DFT results

PET-OMAD-S (machine-learned potential) gives monoclinic WMoS2Te2 (Pm) (remark: doubtful: it includes the strain energy of another functional's geometry) an E_form of -0.52 eV/atom.

DFT (PBEsol) predicts that hexagonal Y4AsPS3 (P-6m2) has an E_form of -1.65 eV/atom.

r2SCAN meta-GGA gives hexagonal TiO2 (P6_222) an E_form of -3.22 eV/atom. When TiO2 (phase not stated) is measured, the formation enthalpy is -939.7 kJ/mol, or -3.246 eV/atom (298.15 K).

r2SCAN+D3(BJ) predicts that monoclinic W2MoS4Se2 (Cm) has an E_form of -0.89 eV/atom.

DFT (PBEsol) predicts that rhombohedral LiScTe2 (R3m) has an E_form of -0.89 eV/atom.

DFT (PBE) gives tetragonal Nb4TiN5 (I4/mmm) an E_form of -1.13 eV/atom.

PET-OMat-S+D3(BJ) (machine-learned potential) gives orthorhombic AgAuS (Cmcm) an E_form of 0.01 eV/atom.

MACE-MPA-0 (machine-learned potential) gives hexagonal ScNb (P-6m2) an E_form of 0.19 eV/atom.

MACE-MPA-0 (machine-learned potential) predicts that a sheet of HfSnS4 (C2/m) (1 layer) (remark: doubtful: it includes the strain energy of another functional's geometry) has an E_form of -0.93 eV/atom.

DFT-LDA predicts that TaNbN (P4/nmm) (remark: doubtful: it includes the strain energy of another functional's geometry) has an E_form of -0.96 eV/atom.

MACE-MPA-0 (machine-learned potential) gives an isolated sheet of monoclinic ZrSnS2Se2 (Pm) (1-layer) (remark: doubtful: it includes the strain energy of another functional's geometry) an E_form of -0.85 eV/atom.

DFT (PBEsol) predicts that CsRbSnCl6 (F-43m) has an E_form of -1.57 eV/atom.

PBE+D3(BJ) gives 1T-NbSe2 an E_form of -0.83 eV/atom.

MACE-MPA-0 (machine-learned potential) gives cubic Ti12AlIn3N4 (Im-3m) an E_form of -0.94 eV/atom.

SevenNet-0 (machine-learned potential) predicts that orthorhombic ZrGaH3 (Cmcm) has an E_form of -0.20 eV/atom.

DFT-LDA predicts that Hf3NiSi4 (Pm) (remark: doubtful: it includes the strain energy of another functional's geometry) has an E_form of -0.62 eV/atom.

r2SCAN meta-GGA predicts that Cs2PtCl5F (I4mm) has an E_form of -1.66 eV/atom.

r2SCAN meta-GGA predicts that monoclinic FeTeO4F (C2/c) (remark: not the ground state) has an E_form of -1.30 eV/atom.

DFT (PBE) predicts that monoclinic PtCu2 (C2/m) has an E_form of -0.13 eV/atom.

MACE-MPA-0 (machine-learned potential) gives rhombohedral Ti2Al5 (R-3m) an E_form of -0.07 eV/atom.

DFT-LDA predicts that monoclinic InCu3O2 (P2) (remark: doubtful: it includes the strain energy of another functional's geometry) has an E_form of -0.49 eV/atom.

DFT-LDA gives hexagonal VGe2 (P6_222) (remark: doubtful: it includes the strain energy of another functional's geometry) an E_form of -0.25 eV/atom.

DFT (PBEsol) predicts that orthorhombic IrAgSi2 (Pmn2_1) has an E_form of -0.19 eV/atom.

DFT (PBE) predicts that orthorhombic ordered W0.5Mo0.5Si2 (Cmmm) has an E_form of -0.41 eV/atom.

r2SCAN meta-GGA predicts that β-Ge3N4 (P6_3/m) (remark: doubtful: it includes the strain energy of another functional's geometry) has an E_form of -0.17 eV/atom. In the lab, Ge3N4 (phase not stated) shows a formation enthalpy of -15.1 kcal/mol (298 K).

DFT-LDA predicts that monoclinic Cs2PdPt2S4 (C2/m) (remark: doubtful: it includes the strain energy of another functional's geometry) has an E_form of -0.86 eV/atom.

DFT (PBEsol) predicts that GaInO3 (Cm) has an E_form of -1.72 eV/atom.

PBE+D3(BJ) gives an isolated sheet of monoclinic ordered HfS1.5Se0.5 (Cm) (1-layer) an E_form of -1.52 eV/atom.

DFT (PBEsol) predicts that monoclinic In6C3Te2S (Cm) (remark: doubtful: it includes the strain energy of another functional's geometry) has an E_form of 0.43 eV/atom.

DFT (PBEsol) gives FeVSi2 (P21) an E_form of -0.53 eV/atom.

DFT (PBEsol) predicts that Sc3RuIr2P3 (Amm2) has an E_form of -1.27 eV/atom.

DFT (PBE) gives trigonal Hf2ZrCN2 (P-3m1) an E_form of -1.53 eV/atom.